Simulation summary

Formula & Symmetry & System & Theory & Remark & Result \\
\hline
Ga vacancy with added H near the interface of Si$_3$N$_4$ on the polar faces of Al$_{0.25}$Ga$_{0.75}$N & - & within Al$_{0.25}$Ga$_{0.75}$N at 3.2 Å from interface 1, formed by Si$_3$N$_4$ and the metal-polar (0001) surface of Al$_{0.25}$Ga$_{0.75}$N & HISS & one site in one model; a broken-symmetry spin state; the same calculation in HSE06 missed its lab check & ε(+1/0) − E$_{VBM}$, Al$_{0.25}$Ga$_{0.75}$N 1.35 eV \\
InGaZnO4 & P2/m & Li on Zn's site next to Zn on Ga's site, Ga and Zn ordered in rows, charge +1, spin 3/2, about C1 symmetry, nucleus: In with 6 O at 2.15 to 2.24 Å, 4.45 Å from the atom with the most spin & HSE & the isotropic part lacks core polarization & smallest-magnitude principal value of the ¹¹⁵In hyperfine tensor -16.4 MHz; principal ¹¹⁵In hyperfine coupling constant of intermediate magnitude -16.9 MHz; largest-magnitude principal component of the indium-115 hyperfine interaction -17.5 MHz \\
Ir(111), with a quarter layer of O in fcc hollows (2×2) & - & intact adsorbed PCl3, coverage 0.98 per nm² & r²SCAN on r²SCAN+rVV10 geometries & at best metastable, as a reacted form is lower & work function Φ of the adsorbate/substrate system 5.34 eV \\
Zr(NMe2)4 adsorbed on bare MgO(100) & - & adsorbed as the whole molecule, 0.71 per square nanometre & r²SCAN+rVV10 & - & d$_{min}$(N_ads-Mg_surf) 2.29 angstrom; d$_{min}$(Zr_ads-O_surf) 2.27 angstrom; largest adsorption-induced change in Zr-N bond length 0.111 angstrom; largest adsorption-induced change in C-N bond length 0.014 angstrom \\
low quartz (SiO$_2$) & - & sodium interstitial defect paired with substitutional magnesium on the silicon site, charge 0, spin 1/2, about C1 symmetry, nucleus: Mg with 4 O at 1.82 to 1.97 Å, part of the defect, 1.97 Å from the atom with the most spin & r²SCAN on HSE06 geometries & - & N↑ − N↓ in the atom's Voronoi cell -0.008 electrons \\
C dangling bond with three Si neighbors and an added S atom near the polar 4H-SiC/SiO$_2$ interface & - & at a depth of 0.9 Å in 4H-SiC, measured from interface 2 between its C face (000-1) and SiO$_2$ & r²SCAN & one site in one model; the site was built around H, so may be tight; a lower structure may be missing; its depth differs with its charge; not checked against measurements & passivation reaction energy (negative if exothermic) exchanging atoms with orthorhombic S8 (Fermi level at mid-gap of 4H-SiC) 0.41 eV; passivation reaction energy (negative if exothermic) from H2S, releasing H2 (Fermi level at mid-gap of 4H-SiC) 0.69 eV \\
vacancy-compensated La-doped ZrO$_2$ in the antipolar Pbca structure, 6.25% La on cation sites, 1.56% V_O on O sites & - & coherent with the (111) plane of the polar phase at 0% biaxial strain, in its own most stable orientation, one SQS supercell (Zr$_{30}$La$_2$O$_{63}$) & r²SCAN & not checked against measurements & minimum pseudocubic lattice parameter 5.078 angstrom; middle pseudocubic lattice parameter 5.139 angstrom; longest pseudocubic lattice constant 5.302 angstrom \\
monoclinic HfO$_2$ with a fluorinated (001) face carrying bridging fluorine at an areal density of 7.6 nm⁻² & - & C atom (bonded to 3 H and N; one of 2 alike) of intact adsorbed HNMe2, coverage = 0.95/nm2 & r²SCAN+rVV10 & one of several forms of this termination; the surface is metastable, as it has a lower form & r(C-H) 1.09 angstrom; r(C-N) 1.47 angstrom; height z (z = 0 at the top heavy atom of the adsorbate-free surface) 1.7 angstrom \\
aqueous Zr(OH)$_3$-OZr(OH)$_3$ + HF$_2$⁻ reaction (Zr–O cleavage, ZrO$_2$ cluster model) & - & 4 additional explicit H₂O, etchant at 1 mol L⁻¹, path starting with binding of the new group at the metal center & ωB97M-V/C-PCM//B3LYP-D4 & this method missed its lab check; the change with temperature is unreliable; the metal has fewer neighbors than in many solids, so may react far more easily than its film; the metal may hold too few waters; ωB97M-V's barriers on metals are below measured ones; forms with a further bridge, which can be much lower, were left out & log10 of the reaction rate per bond in 1/s from the Eyring equation at 80 °C with 1 M etchant 6.0 \\
surface-fluorinated monoclinic ZrO$_2$(-111) (F coverage: 18.0 atoms/nm²) & - & reaction Zr* + F* + NH3(g) → Zr(NH2)* + HF(g) at a top Zr atom (originally bonded to 6 F; already out on the surface, 6.4 Å from its lattice site), 1.33 nm² supercell with the surface rebuilt & rev-vdW-DF2//r²SCAN+rVV10 & not checked against measurements; includes a rearrangement of the surface; the surface has many rebuilt forms, and lower ones may exist; the surface is metastable, as it has a lower form & reaction energy of ligand uptake 1.17 eV \\
cubic Y$_2$O$_3$ & - & hydrogen interstitial defect paired with substitutional hafnium on the yttrium site, charge +1, spin 1/2, on the Y site with 6 O at a mean 2.28 Å, about C1 symmetry, nucleus: O with 4 Y at 2.24 to 2.33 Å and 1 H at 2.52 Å, 2.52 Å from the atom with the most spin & HSE & this charge is never the stable one & PAW-sphere p spin population of the atom 0.045 electrons \\
AlN & - & substitutional zinc on the aluminum site paired with substitutional yttrium on the aluminum site, charge 0, spin 1/2, about Cs symmetry, nucleus: N with 4 Al at 1.85 to 1.91 Å, 2.85 Å from the atom with the most spin, mean of 2 alike & r²SCAN on HSE06 geometries & in a test radical the isotropic part was over 25% off the all-electron value & ¹⁴N isotropic hyperfine coupling constant 1.10 MHz; ¹⁴N anisotropic hyperfine constant b (A∥ = a + 2b) 1.45 MHz \\
excess Co atom in non-crystalline La$_2$O$_3$ & - & E$_F$ at midgap & HSE06 on r²SCAN geometries & not checked against measurements; a learned potential made the glass & energetically favored charge state 2 e \\
non-crystalline Na$_2$Si$_2$O$_5$ & - & reaction Na-O + HF → Na-F + H-O of one molecule with one Na-O bond, one selected 2.2 Å bond with a low TS and a low product, the attacked Na bonded to 3 O, the leaving O bonded to 1 Si and 2 Na at 87° and 145° to the bond & r²SCAN+rVV10 & a learned potential made the glass; the molecule falls apart with no barrier & theoretical product-state energy gap of the cell at the Gamma point 4.07 eV \\
3R-MoS$_2$ & R3m & substitutional iodine on the sulfur site, lattice site of multiplicity 3 and Wyckoff letter a, bonded to 3 Mo, bond lengths averaging 2.40 Å & HSE & this method missed its lab check & upper limit of the stable charge-state range 1 e \\
Mo(N(CH3)2)4 adsorbed on Mo(321) precovered with 5.4 CH3 per nm² & - & 1.67 nm² surface supercell & optB88-vdW//rev-vdW-DF2 & the same calculation in rev-vdW-DF2 missed its lab check on clean surfaces; the layer rearranges into a higher form than its reference, and a lower one may exist; the search may have missed a lower arrangement of the layer & ΔE$_{ads}$ (negative for stable adsorption) -2.23 eV \\